Task: estimate the r²SCAN result for an α-In2Se3-type monolayer of AlGaSe3 (Se-Al-Se-Ga-Se from the bottom) (the polar form is the one with its fourfold metal below, in a form with the polarity reversed, on its own relaxed lattice) (remark: not checked against measurements).
Answer: relative energy (polar phase set to zero) -335.36 meV per 5-atom cell

Q: What does harmonic transition-state theory on RPBE//rev-vdW-DF2 give for dissociation of adsorbed CH$_3$CH into CH$_2$CH* and H* on Al-terminated ZrAl$_3$(110) (D0₂₃ structure)?
A: The lg(k$_{fwd}$/s⁻¹) at 200 °C is -0.4, the lg(k$_{fwd}$/s⁻¹) at 300 °C is 1.8, the lg(k$_{fwd}$/s⁻¹) at 400 °C is 3.5 and the log10 k$_b$ (s⁻¹ per site, unit coverages) at 300 °C is 5.7.

Q: What does HSE06 ΔSCF on r2SCAN+rVV10 geometries give for a C atom (in a molecule with no bond to the surface; bonded to H, 2 C and Hf; one of 5 alike) of intact adsorbed HfCp(NMe2)3 on α-cristobalite SiO$_2$(101) slab terminated by 2.4 Me3SiO and 2.4 OH groups per nm² of surface (surface concentration Γ = 0.61 nm⁻²) (remark: not checked against measurements; one of several forms of this termination)?
A: The C 1s binding energy shift relative to C bonded to H, 2 C and Hf in gas-phase HfCp(NMe2)3 is -0.73 eV.

Q: What does r²SCAN give for C substituting for O, with H added, near the a-SiO$_2$/a-InGaZnO$_4$ interface (d$_{int}$ = 2.5 Å (in a-InGaZnO$_4$, from interface #2)) (remark: one site in one model; includes a wider rearrangement of the stack; an unsure charge correction; not checked against measurements)?
A: The energy gain on capture of a free H atom (positive if bound) without change of the charge state +4 is 1.66 eV and the energy gain on capture of a free H atom (positive if bound) without change of the charge state +2 is 2.49 eV.